DFT results

Q: What does r2SCAN meta-GGA give for SnSi5 (P2/m, No. 10)?
A: The average volume per atom is 22 A^3/atom.

Q: What does DFT-LDA give for AlB3As4 (R3m, No. 160) (at 4 GPa)?
A: The average volume per atom is 15 A^3/atom.

Q: What does DFT (PBEsol) give for CaLaAgCu (F-43m, No. 216)?
A: The compression modulus is 53 GPa.

Q: What does r2SCAN meta-GGA give for Sr4AuGa (P4/mmm, No. 123)?
A: The average volume per atom is 37 A^3/atom.

Q: What does DFT (PBEsol) give for W3Pt6CoCu2 (Cmmm, No. 65)?
A: The formation energy is -0.2 eV atom⁻¹.

Task: estimate the mBEEF result for Mg3Te2Cl2 (I2_13, No. 199).
Answer: formation energy -1.4 eV atom⁻¹

Q: What does DFT (PBEsol) give for Rb2HOCl (P2_1/m, No. 11)?
A: The average volume per atom is 24 A^3/atom.

Task: estimate the r2SCAN meta-GGA result for CuPS (Pnma, No. 62).
Answer: density of electronic states g(E) within roughly 0.4 eV on either side of the Fermi level 0.080 states/eV per atom

Task: estimate the MACE-MPA-0+D3(BJ) (machine-learned potential) result for ZnSbSe2S (P-1).
Answer: average volume per atom 24 A^3/atom

Task: estimate the rVV10 result for Ge2Bi2S5 (P-3m1, No. 164) (remark: without LO-TO splitting).
Answer: ω_max(Γ) 261 cm^-1

Task: estimate the TM result for Hf4PtPd (P4/mmm, No. 123).
Answer: average volume per atom 19 A^3/atom

Q: What does vdW-DF-cx give for L12 Ni3Ge?
A: The density of electronic states g(E) within roughly 0.2 eV on either side of the Fermi level is 0.596 states/eV per atom and the mean carrier speed at the Fermi energy is 1.426 10⁵ m/s.